{"compound": "wurtzite GaN with 2.08% Li and 4.17% Zr on the cation sublattice", "system": "zero pressure, one Ga45Zr2LiN48 SQS", "method": "HSE06 hybrid DFT", "remark": "this method missed its lab check", "computed band gap (counting any defect levels) [eV]": 2.79}
{"compound": "reaction Fe(CO)(NO)(g) + e⁻ → Fe(CO)⁻(g) + NO(g)", "method": "r2SCAN-D4//ωB97X-D3(BJ)", "remark": "not checked against measurements", "thermochemical threshold energy at 0 K [eV]": 1.90}
{"compound": "Mo(N(CH3)2)4 adsorbed on Mo(111)", "method": "r2SCAN+rVV10//rev-vdW-DF2", "remark": "the same calculation in rev-vdW-DF2 missed its lab check", "adsorption energy (negative if bound) [eV]": -4.00, "formation energy (against Mo(s), CH4(g), NH3(g) and H2(g)) [eV]": 6.24}
{"compound": "aqueous equilibrium [TaO(OH)4(H2O)]⁻ + C2H2O4 ⇌ [Ta(C2O4)(OH)4]⁻ + 2 H2O", "system": "ligand, in any protonation state: oxalate", "method": "ωB97M-V/SMD//B3LYP-D4 with 12 explicit outer waters plus a DLPNO-CCSD(T) correction found without them", "remark": "not checked against measurements, and ωB97M-V/SMD's mean absolute error on binding constants is 1.8 log units", "log10 of the equilibrium constant at 25 °C": 10.8}
{"compound": "CsCl-type LuCd", "space_group": "Pm-3m, No. 221", "system": "r2SCAN-relaxed structure", "method": "PBEsol + Boltzmann transport with a constant relaxation time", "remark": "the same calculation in r2SCAN missed its lab check on Hall coefficients for a constant mean free path; the mean Hall coefficient's sign depends on the scattering that is assumed", "ordinary weak-field Hall coefficient at 295 K (negative if electron-like) [×10⁻¹⁰ m³/C]": 0.684}
{"compound": "the reactant complex of the gas-phase protolysis TiF4 + HCOOH → Ti(HCOO)F3 + HF", "system": "singlet", "method": "PBE0-D3(BJ)//ωB97X-D3(BJ)", "remark": "not checked against measurements", "enthalpy at 298 K relative to the separated reactants [kJ/mol]": -56.8}
{"compound": "single F-for-O substitution in an amorphous oxide with cation composition In:Ga:Zn = 2:3:1", "system": "mean over sites, E_F = E_c, versus ½F2 and ½O2", "method": "HSE06 (relaxed in HSE06)", "remark": "a learned potential made the glass; not checked against measurements; some of its traps are shallow in r2SCAN, and may ionise in a larger cell", "formation energy (charge -1) [eV]": 0.61}
{"compound": "amorphous oxide with a metal composition of In:Ga:Zn = 1:2:1", "system": "metal atom (of those within 4 Å) whose 1s level changes most at interstitial H (charge +1)", "method": "LAK on r2SCAN geometries", "remark": "such values missed their lab check, which had only other elements; a learned potential made the glass; some sites include a lasting rearrangement of the glass", "size of the quadrupole coupling C_Q of ¹¹⁵In (mean over 5 sites where that is In) [MHz]": 259, "size of the quadrupole coupling C_Q of ¹¹⁵In (lowest of 5 sites where that is In) [MHz]": 147, "size of the quadrupole coupling C_Q of ¹¹⁵In (highest of 5 sites where that is In) [MHz]": 401, "scatter (1σ) of the size of the quadrupole coupling C_Q of ¹¹⁵In (over 5 sites where that is In) [MHz]": 103}
{"compound": "Cu", "space_group": "Fm-3m", "system": "Al-Al pair (Al on Cu's site), 108-site supercell, 4.39 Å apart, on lattice sites 4.37 Å apart, sharing 2 host neighbours", "method": "r2SCAN meta-GGA", "change in the relaxation volume on pairing [Å³]": 0.1, "largest displacement of a host atom [Å]": 0.02, "Bader charge of Al [e]": 1.75, "shortest Al-Cu distance [Å]": 2.54, "displacement of Al off the lattice site [Å]": 0.01}
{"compound": "amorphous oxide with a metal composition of In:Ga:Zn = 2:1:3", "system": "O atom (neighbours In at 2.00 Å (which has 6 O), In at 2.10 Å (6 O), In at 2.10 Å (5 O); 3.4 Å from the defect) at an O vacancy (charge 0; the missing O was bonded to 2 In and 2 Zn; nearest metals Zn at 1.6 Å, In at 1.7 Å, In at 2.4 Å, Zn at 2.4 Å and Zn at 3.7 Å)", "method": "HSE06 on r2SCAN geometries", "remark": "such values missed their lab check; a learned potential made the glass", "quadrupole coupling C_Q of ¹⁷O [MHz]": 5.37, "field-gradient asymmetry η": 0.34}
{"compound": "amorphous Al2O3 with 7.2 OH per nm²", "system": "reaction [C2H3O2]* + Mo(C6H6)2 → [C2H3O2]Mo(C6H6)* + C6H6 at a full inhibitor layer of acetic acid (bound by AcOH + OH* → C2H3O2* + H2O; 5.4 per nm²), 1.11 nm² cell", "method": "rev-vdW-DF2//r2SCAN+rVV10", "remark": "not checked against measurements; a structure isn't fully relaxed; from a constrained structure, not a true saddle; one patch of a glass that a learned potential made; the reference layer relaxed to a lower form; the slab has a lower form", "transition-state energy (relative to the separated reactants) [eV]": 1.02}
{"compound": "amorphous SiO2 with a surface F coverage of 4.1 nm⁻²", "system": "etch step (*O)SiF3 + HF(g) → *OH + SiF4(g) (HF breaking the last Si-O back bond; once the site has reacted with 1 HF), Si site with initial Si-F bond lengths of 1.56, 1.57 and 1.57 Å and Si-O of 1.61 Å, cleavage of the 1.61 Å bond, 1.45 nm² surface cell", "method": "transition-state theory on RPBE//r2SCAN+rVV10", "remark": "r2SCAN+rVV10 missed its lab check on barriers; one patch of a glass that a learned potential made; one site of one small amorphous model; the surface is metastable, as it has a lower form", "log10 of the rate of crossing the barrier in s⁻¹ (from the gas at 1 Torr, per free site, 25 °C)": -16.5, "log10 of the rate of crossing the barrier in s⁻¹ (from the gas at 1 Torr, per free site, 250 °C)": -8.4, "log10 of the rate of crossing the barrier in s⁻¹ (from the gas at 1 Torr, per free site, 600 °C)": -4.0}
{"compound": "intermediate in the gas-phase ligand-exchange reaction RhCl3 + BH3 → RhHCl2 + BH2Cl", "system": "S = 0, new bonds formed and old bonds not yet broken", "method": "ωB97X-D3(BJ)", "B-Cl distance (bond that the reaction forms) [Å]": 1.93, "B-Cl Mayer bond order (bond that the reaction forms)": 0.81}
{"compound": "N_O in amorphous In-Zn oxide (In:Zn = 1:1)", "system": "E_F = E_CBM, μ referenced to ½N2 and ½O2", "method": "DD-PBE0", "remark": "a learned potential made the glass; not checked against measurements, and a related check on crystals missed; a single hole may be bound too weakly", "standard deviation over sites of the formation energy (charge 0) [eV]": 0.26}
{"compound": "beta-TiCu4", "system": "at the r2SCAN equilibrium geometry, lattice constants ordered b < a < c", "method": "PBEsol + Boltzmann transport with a constant relaxation time", "remark": "the same calculation in r2SCAN missed its lab check on Hall coefficients for a constant mean free path; a component's sign depends on the scattering that is assumed", "ordinary weak-field Hall coefficient at 295 K (negative if electron-like) (field along a) [×10⁻¹⁰ m³/C]": -5.12, "ordinary weak-field Hall coefficient at 295 K (negative if electron-like) (field along b) [×10⁻¹⁰ m³/C]": -1.30, "ordinary weak-field Hall coefficient at 295 K (negative if electron-like) (field along c) [×10⁻¹⁰ m³/C]": -2.15, "ordinary weak-field Hall coefficient at 295 K (negative if electron-like) (averaged over directions) [×10⁻¹⁰ m³/C]": -2.86}
{"compound": "zinc-blende GeSi", "space_group": "F-43m", "system": "Er on Ge's site", "method": "r2SCAN with HSE06 band edges", "remark": "not converged with the cell's size; a charge may not be stable; this method missed its lab check; 4f levels left out", "transition level above valence band (+1/0) [eV]": 0.22, "transition level below conduction band (+1/0) [eV]": 0.87, "transition level above valence band (0/-1) [eV]": 0.33, "transition level below conduction band (0/-1) [eV]": 0.76}
{"compound": "gas-phase reaction ZrF3Cl → ZrF2Cl + F", "method": "a collision-limit estimate on CCSD(T)//PBE0-D3(BJ)", "remark": "not checked against measurements", "log10 of an upper bound on the high-pressure rate constant in s⁻¹ (200 °C)": -53.3, "log10 of an upper bound on the high-pressure rate constant in s⁻¹ (300 °C)": -41.0, "log10 of an upper bound on the high-pressure rate constant in s⁻¹ (400 °C)": -32.4}
{"compound": "Pca2₁ HfO2 with Lu on 12.5% and Nb on 12.5% of the cation sites", "system": "mechanically free, single Hf24Lu4Nb4O64 SQS, monodomain, long axis as 1, polarization as 3, sign of P taken from the fluorite reference", "method": "HSE06 hybrid DFT", "remark": "not checked against measurements", "piezoelectric constant e33 [C/m²]": -1.48, "piezoelectric constant e31 [C/m²]": -2.56, "piezoelectric constant e32 [C/m²]": -1.72, "piezoelectric constant e15 [C/m²]": -0.44, "piezoelectric constant e24 [C/m²]": 0.63}
{"compound": "GaCl3 adsorbed on hydroxylated wurtzite ZnO(10-10), with 3.0 terminal OH, 3.0 bridging OH and 3.0 H2O per nm²", "system": "coverage 0.75 per nm², intact", "method": "r2SCAN+rVV10", "remark": "a bond of the surface opens", "shortest bond from adsorbate Ga to surface O [Å]": 1.87, "shortest hydrogen bond (O-H···Cl, from the surface's H to the acceptor) [Å]": 2.48, "largest change in Ga-Cl bond length on adsorption [Å]": 0.100}
{"compound": "wurtzite Al0.75Sc0.25N with 8.33% Ca and 8.33% Ti on the cation sublattice", "system": "zero pressure, one Al28Sc12Ti4Ca4N48 SQS", "method": "HSE06 hybrid DFT", "remark": "the same calculation in r2SCAN+rVV10 missed its lab check", "optical permittivity perpendicular to c": 4.94, "optical permittivity along c": 5.19}
{"compound": "orthorhombic Lu6Ni2Sn", "space_group": "Immm, No. 71", "system": "r²SCAN geometry, a < b < c setting", "method": "PBEsol + Boltzmann transport with a constant mean free path", "remark": "the same calculation in r2SCAN missed its lab check", "ordinary weak-field Hall coefficient at 295 K (negative if electron-like) (field along a) [×10⁻¹⁰ m³/C]": 0.306, "ordinary weak-field Hall coefficient at 295 K (negative if electron-like) (field along b) [×10⁻¹⁰ m³/C]": 3.06, "ordinary weak-field Hall coefficient at 295 K (negative if electron-like) (field along c) [×10⁻¹⁰ m³/C]": -2.81, "ordinary weak-field Hall coefficient at 295 K (negative if electron-like) (averaged over directions) [×10⁻¹⁰ m³/C]": 0.187}
{"compound": "gaseous RuCl2(CO)", "system": "name: carbonyldichlororuthenium", "method": "CCSD(T)//ωB97X-D3(BJ)", "remark": "not checked against measurements", "vertical ionization energy [eV]": 9.50, "vertical electron affinity [eV]": 3.12, "adiabatic electron affinity [eV]": 3.30, "anion vertical detachment energy [eV]": 3.41}
{"compound": "180° DW on (21-30) in wurtzite-type AlN", "system": "IDB*, kink density 1 per 2.5 cells, wall displacement via kink migration, ε_xx = ε_yy = -1% with z along the polar axis", "method": "DFT (PBEsol)", "remark": "not checked against measurements", "wall energy [mJ/m²]": 303.2, "barrier for the whole wall to move one step [mJ/m²]": 204.4, "change in polarization across the wall [μC/cm²]": 277.3}
{"compound": "bare RuAl(110)", "system": "surface Ru atom (bonded to 6 Al and 4 Ru, and to S of the adsorbate; 0.1 Å above the adsorbate-free surface's top heavy atom; one of 2 alike) beside intact adsorbed MeSH, coverage 1.00 per nm²", "method": "RPBE ΔSCF on r2SCAN+rVV10 geometries", "remark": "its lab check passed, but had no case like this; at best metastable, as a reacted form is lower", "core-level Ru 3d5/2 binding-energy shift (relative to the substrate's own line) [eV]": 0.20}
{"compound": "4H-SiC(000-1) with H on all other sites", "system": "reaction N2(g) → N2* (addition to dangling bonds; one N atom bonds to each site) at two neighbouring top atoms (bare C and bare C), 0.98 nm² simulation cell", "method": "r2SCAN+rVV10", "length of the new N-C bond in the product (shorter of two) [Å]": 1.55, "length of the new N-C bond in the product (longer of two) [Å]": 1.55}
{"compound": "aqueous reaction with reactants H2O and GeH(OH)(SiH3)2 and products H2 and Ge(OH)2(SiH3)2", "system": "non-ionized species at 1 mol·L⁻¹ in pure water, solvent not modeled explicitly", "method": "LC-ωPBE-D3(BJ)/SMD//B3LYP-D4", "remark": "checked against only a few measurements", "Gibbs energy of reaction at 25 °C [kJ/mol]": -10.8}
{"compound": "a-InZnO (In:Zn = 2:1)", "system": "O atom (bonded to 2 In and 2 Zn at 1.94 to 2.33 Å), pristine, quenched model 1", "method": "r2SCAN meta-GGA", "remark": "such values missed their lab check; a learned potential made the glass", "quadrupole coupling C_Q of ¹⁷O [MHz]": 2.51, "field-gradient asymmetry η": 0.89}
{"compound": "reaction Co(iPr-amd)* → Co* + iPr-amd* on Co(0001)", "system": "iPr-amd: N,N'-diisopropylacetamidinate", "method": "optB88-vdW//rev-vdW-DF2", "remark": "the same calculation in rev-vdW-DF2 missed its lab check", "activation barrier from the adsorbed reactant [eV]": 0.57}
{"compound": "wurtzite Al0.75Sc0.25N with 4.17% Mg and 4.17% Hf on the cation sublattice", "system": "fully relaxed, single Al32Sc12Hf2Mg2N48 SQS, single domain", "method": "r2SCAN meta-GGA", "remark": "the same calculation in r2SCAN+rVV10 missed its lab check", "piezoelectric constant d33 [pm/V]": 17.2, "piezoelectric constant d31 [pm/V]": -6.3, "piezoelectric constant d15 [pm/V]": -2.6, "piezoelectric constant d33,f of a clamped film (along c) [pm/V]": 10.10}
{"compound": "a-GaZnO (Ga:Zn = 5:1)", "system": "metal with the most spin at an O vacancy (charge +1)", "method": "r2SCAN meta-GGA", "remark": "not checked against measurements; a learned potential made the glass; this method's Ga and In couplings were 30 to 70% too small in two measured radicals; the isotropic part lacks core polarization; such forms are almost never the stable ones; some sites may ionize in a larger cell; some sites aren't minima in HSE06", "isotropic ⁶⁹Ga hyperfine coupling (mean over 29 sites where that is Ga) [MHz]": 2334, "isotropic ⁶⁹Ga hyperfine coupling (lowest of 29 sites where that is Ga) [MHz]": 672, "isotropic ⁶⁹Ga hyperfine coupling (highest of 29 sites where that is Ga) [MHz]": 4263, "scatter (1σ) of the isotropic ⁶⁹Ga hyperfine coupling (over 29 sites where that is Ga) [MHz]": 984, "isotropic ⁶⁹Ga hyperfine coupling (mean over the 22 sites where it's bonded to 3 O) [MHz]": 2460, "isotropic ⁶⁹Ga hyperfine coupling (mean over the 7 sites where it's bonded to 4 O) [MHz]": 1937}
{"compound": "aminated monoclinic HfO2(001), with 3.8 bridging NH2 and 3.8 bridging OH per nm²", "system": "band of the bend of OH bonded to two Hf (the lower in wavenumber of 2 such; 4 modes per cell), slab model with a cell area of 1.1 nm²", "method": "DFT (PBEsol)", "remark": "not checked against measurements; rough, from few k-points", "infrared intensity (per cell, summed over both in-plane directions) [km/mol]": 320}
{"compound": "clean amorphous InGaZnO4", "system": "O atom (bonded to C, and to Zn of the surface) of intact adsorbed W(CO)6, areal coverage of 0.86 per square nanometer", "method": "r2SCAN+rVV10", "remark": "one small patch, and a learned potential made the glass; a bond of the surface opens", "bond length O-C [Å]": 1.26, "bond length O-Zn (to the surface) [Å]": 2.05, "height above the adsorbate-free surface's top heavy atom [Å]": -0.1}